With DFT (r2SCAN), we obtain for a (1 0 1)-oriented anatase TiO2 surface (I41/amd, No. 141) a surface energy of 0.67 J/m2. As measured, TiO2 (anatase, I41/amd) has a mean surface energy of 0.74 J/m² (anhydrous surface).

Calculations on a (3 1 0)-oriented perovskite BiInO3 surface (Pna21, No. 33) with DFT (r2SCAN) yield a surface energy of 0.85 J/m2.

With DFT (r2SCAN), we obtain for a (0 1 0)-oriented Ti3NbC surface (C2/m, No. 12) a surface energy of 2.00 J/m2.

Calculations on the (201) surface of Ca2Ni3O8 (C2/m) (no spin) with r2SCAN+U yield a surface energy of 1.55 J/m2.

Calculations on the (112) surface of Mg4HgS5 (C2/m) with r2SCAN+rVV10 yield a surface energy of 0.66 J/m2.

Calculations on a (1 2 0)-oriented Ti3Mo3B4 surface (Amm2, No. 38) with DFT (r2SCAN) yield a surface energy of 3.30 J/m2.

With r2SCAN+rVV10, we obtain for a (0 3 1)-oriented KNbO3 surface (Amm2, No. 38) a surface energy of 1.18 J/m2.

Calculations on a (1 0 0)-oriented ordered Pd3Ga0.5Al0.5 surface (P4/mmm, No. 123) with DFT (r2SCAN) yield a surface energy of 1.52 J/m2.

With DFT (r2SCAN), we obtain for a (2 0 1)-oriented Zr2TiN2 surface (C2/m, No. 12) a surface energy of 1.96 J/m2.

With r2SCAN+rVV10, we obtain for a (1 1 -1)-oriented CuS2Br6 surface (P-1, No. 2) a surface energy of 0.24 J/m2.

With r2SCAN+rVV10, we obtain for a (1 1 -1)-oriented Tl3BSe2S surface (P21/m, No. 11) a surface energy of 0.28 J/m2.

With DFT (r2SCAN), we obtain for a (1 0 -2)-oriented Y3Pt4Ge6 surface (P21/m, No. 11) a surface energy of 1.22 J/m2.

Calculations on a (1 0 0)-oriented Sr6Mg23 surface (Fm-3m, No. 225) with DFT (r2SCAN) yield a surface energy of 0.66 J/m2.

Calculations on a (1 0 0)-oriented DyHg6 surface (P4/mmm, No. 123) with DFT (r2SCAN) yield a surface energy of 0.51 J/m2.

Calculations on a (10-17)-oriented ordered PbTe0.5Se0.5 surface (R-3m, No. 166) with DFT (r2SCAN) yield a surface energy of 0.29 J/m2.

Calculations on a (1 1 3)-oriented CaCu10Zn2 surface (Fmmm, No. 69) with DFT (r2SCAN) yield a surface energy of 1.42 J/m2.